HfNiC (P-62m) by GGA-PBEsol → ΔHf -0.41 eV per atom
LiICl2 (P63/mmc) by PBEsol+D3(BJ) → conduction-band effective mass 0.48 m_e
magnesium indium selenide (P-42m) by revPBE0 → calculated Eg 2.75 eV
Ti3Ta3C2N4 (P3m1) by GGA-PBEsol → electronic DOS in a window of about ±0.4 eV centered on the Fermi energy 0.372 states/eV per atom, polycrystalline shear modulus in the Voigt-Reuss-Hill approximation 181.9 GPa, E_Hill 456.8 GPa, elastic constant C11 540.2 GPa, elastic constant C12 180.8 GPa, elastic constant C13 215.2 GPa
In6PSb5 (C222) by GGA-PBEsol → K0 46 GPa
SrGeF6 (R-3m) by PBEsol+U (remark: without LO-TO splitting) → highest phonon wavenumber at q = 0 (without LO–TO splitting) 614 1/cm
LiTiRhSn (F-43m) by TASK → directionally averaged hole effective mass (harmonic mean) 0.859 m_e
As2Se2IBr (Pm) by PBE0 → calculated Eg 2.27 eV
TiNb5N3 (Cm) by LDA (remark: doubtful: it includes the strain energy of another functional's geometry) → ΔHf -1.30 eV per atom
Mg2SnZn2Te5 (Imm2), on the lattice of Cd2SnZn2Te5 by GGA-PBEsol (remark: without LO-TO splitting) → highest phonon wavenumber at q = 0 (without LO–TO splitting) 270 1/cm
B4As3N (P-43m) by PBEsol+D3(BJ) → formation energy referenced to the F-43m phases of BN and BAs 440.5 meV/atom
MgCdZn2O4 (I-4m2), +3% biaxial strain in the (001) plane by r²SCAN → average volume per atom 11.0 Å³/atom
AgSnGaF6 (P3), -3% biaxial strain in the (0001) plane by RS-DDH → calculated Eg 6.27 eV
SrAu2MgGe (Imm2) by GGA-PBEsol → electronic DOS in a window of about ±0.2 eV centered on the Fermi energy 0.466 states/eV per atom, polycrystalline shear modulus in the Voigt-Reuss-Hill approximation 22.81 GPa, E_Hill 61.74 GPa, ħω_p (directional average) 5.192 eV, direction-averaged ρλ 13.17 10⁻¹⁶ Ω m², Poisson's ratio νH in the Hill approximation 0.353
GeSi8C (R3m), at 16 GPa by GGA-PBEsol → average volume per atom 16.0 Å³/atom
pyrite-type GeN2 (Pa-3), at 20 GPa by AM05 → average high-frequency dielectric constant 6.628, polarization-averaged long-wavelength refractive index 2.574, signed birefringence (nε − nω) 0.000
MoCu3 (P4/mmm) by GGA-PBEsol → intrinsic resistivity at 300 K 8.8 micro-ohm cm
GaIn3As2PSb (Cm) by r²SCAN → mean distance d_avg of the 4 nearest atoms from the In site 2.664 Å
V2NbCN2 (Imm2) by GGA-PBEsol → average volume per atom 10.1 Å³/atom
Cu2ZnSiS4 (Pc), -1.2% biaxial strain in the (100) plane by HSE06 → calculated smallest valence-to-conduction band gap at the same k-point 3.093 eV [lab value: unstrained Cu2ZnSiS4 (wurtz-stannite, Pmn21): smallest direct gap 3.32 eV (300 K)]
W3Ir5 (Amm2) by optB86b-vdW → average volume per atom 14.7 Å³/atom
YPSe4 (P-1), at 1 GPa by HSE06+D3 → average volume per atom 26.2 Å³/atom
ScBiSb2Se2Te4 (Pm) by rVV10 → polycrystalline shear modulus in the Voigt-Reuss-Hill approximation 18.84 GPa, E_Hill 47.35 GPa, highest phonon frequency at q = 0 for the cell used in the calculation 209.9 1/cm, formation energy referenced to the Pm phases of ScSb3Se2Te4 and ScBi3Se2Te4 -0.747 meV/atom, Poisson's ratio νH in the Hill approximation 0.257
PdRu7Si4 (I-42m) by r²SCAN → ΔHf -0.20 eV per atom
NbFeP (F-43m) by PET-OMat-S+D3(BJ) (machine-learned potential) → average volume per atom 14.0 Å³/atom
NbRuCo2 (P4/mmm), +3% shear strain between [001] and [110] by SCAN+rVV10 → electronic DOS in a window of about ±0.2 eV centered on the Fermi energy 0.858 states/eV per atom, Fermi-surface average of vF 3.615 10⁵ m/s, total energy per atom referenced to zero strain 6.375 meV/atom, stress in shear 5.538 GPa
MnRuPtAl (F-43m) by HSE06 → lowest zone-center optical phonon frequency (negative if imaginary) 177.1 1/cm
CsRbNiO2 (Cmcm) by r²SCAN → ΔHf -1.30 eV per atom
AuCu5Sn2 (I4/mmm), on the lattice of AuCu5Ga2 by HSE06 → calculated Eg 0.00 eV
Zr2Cd (P63/mmc), on the lattice of Zr2In by r²SCAN → electronic DOS in a window of about ±0.2 eV centered on the Fermi energy 1.464 states/eV per atom, ħω_p (directional average) 3.349 eV, ωp (basal plane) 2.803 eV, ωp ∥ c 4.235 eV, direction-averaged ρλ 12.10 10⁻¹⁶ Ω m², in-plane ρ0 × λ (⊥ c) 16.39 10⁻¹⁶ Ω m²
ZrNbSe4 (P2/m) by vdW-DF3-opt2 → electronic DOS in a window of about ±0.2 eV centered on the Fermi energy 0.452 states/eV per atom
ordered Ta0.5Nb0.5Mo4 (Cmmm), +2% biaxial strain in the (001) plane, other dimensions held by LDA (remark: doubtful) → electronic DOS in a window of about ±0.2 eV centered on the Fermi energy 0.519 states/eV per atom